- Ca3Pt2Ni7 [R-3m], neutral calcium-site vacancy (V_Ca) (16-fold site), 36-atom cell: PBEsol average displacement of first-nearest-neighbor atoms away from the defect site -0.042 angstrom, maximum atomic displacement in the host lattice 0.273 angstrom
- CaCu2Al [P63/mmc], neutral copper-site vacancy (V_Cu), 32-atom cell: r²SCAN average displacement of first-nearest-neighbor atoms away from the defect site 0.004 angstrom, maximum atomic displacement in the host lattice 0.129 angstrom